Calculated properties

hybrid DFT (HSE06) predicts that a Sr-on-Hf substitution (Sr_Hf) in hafnium oxide [Pca21, no. 29] (charge -1, spin 1/2, about C1 symmetry, nucleus: Sr with 8 O at 2.32 to 3.04 Å, part of the defect, 2.33 Å from the atom with the most spin) (remark: this charge is never the stable one; the electron may be partly the host's own; the isotropic part lacks core polarization) has an isotropic ⁸⁷Sr hyperfine coupling a of -19.1 MHz and an axial ⁸⁷Sr hyperfine coupling b (A∥ = a + 2b) of -7.06 MHz.